Computed values

When the reaction N-H* + In(NMe2)3 → N-In(NMe2)2* + HNMe2 (first ligand exchange) on β-Si₃N₄(0001) terminated with 6.0 NH₂ and 6.0 NH groups per nm² (cell area 1.50 nm²) is calculated with r2SCAN+rVV10, the slab HOMO energy vs. vacuum after reaction (any gas-phase product removed) is -4.25 eV, the E_LUMO − E_vac of the slab after reaction, with any gaseous byproduct removed is -0.95 eV and the outward dipole moment change Δμ per cell after the reaction step, relative to the surface before it, excluding any gas-phase product is -0.35 e Å. When the reaction O-Al(NMe2)2* + H2O → O-Al(NMe2)(OH)* + HNMe2 (co-reactant's ligand exchange; following O-H* + Al(NMe2)3 → O-Al(NMe2)2* + HNMe2; the grafted Al is bonded to one O and one OH of the surface) on α-Al₂O₃(0001) bearing 15.3 bridging OH per nm² (hydroxylated) (cell area 1.37 nm²) is calculated with r2SCAN+rVV10, the E_HOMO (slab, vs. vacuum, before reaction) is -4.50 eV, the vacuum-aligned lowest empty level of the slab before the surface reaction is -0.79 eV, the slab HOMO energy vs. vacuum after reaction (any gas-phase product removed) is -4.72 eV and the E_LUMO − E_vac of the slab after reaction, with any gaseous byproduct removed is -0.78 eV.